Ca3Ni4In4 (I-43m), wavelength: 633, thickness: 10; DFT-r2SCAN; CIELAB chroma C*ab 6; total solar absorptance of a smooth, flat surface 41 %; T_vis (daylight, 10 nm thick film) 30 %; energy width of the hyperbolic regime 0.00 eV; reflectance difference between polarizations at 633 nm 0 points